DFT results

When a Ga dangling bond (backed by three N) near the interface of Si3N4 on the polar faces of GaN (0.6 Å into the GaN from interface 1, the Ga face, (0001), of GaN against Si3N4, total charge 0, reaction: Ga• + H2 → Ga-H + H) is calculated with r²SCAN+rVV10 (remark: one path at one site in one model; a route with other bond changes is lower; the released atom ends up bonded, not free; an end point may not be fully relaxed; not checked against measurements), the TS energy referenced to the separated reactants, neutral dangling bond and gas-phase H2 is 1.27 eV.